Simulation summary

r²SCAN gives InB$_2$NAsP [Pm] a computed electronic band gap of 0.35 eV.